Computed values

tetragonal Ti$_{6}$C$_{2}$N [P4$_{2}$/mnm] by r²SCAN -> number of electrons in occupied 3d states per Ti atom 2.8, mean energy of the filled titanium 3d states measured from the Fermi level -1.88 eV, number of electrons in occupied 2p states per C atom 3.4, mean energy of the filled carbon 2p states measured from the Fermi level -3.41 eV, number of electrons in occupied 2p states per N atom 4.2, mean energy of the filled nitrogen 2p states measured from the Fermi level -5.13 eV